Simulation summary

formula & space group & method & E$_{form}$ [eV/atom] \\
\hline
InSiPS$_{2}$ & C222$_{1}$ & r2SCAN+rVV10 & -0.53 \\